[r2SCAN+rVV10] (11-20)-oriented K3Cu(CN)4 surface (space group #161): surface energy = 0.37 J/m2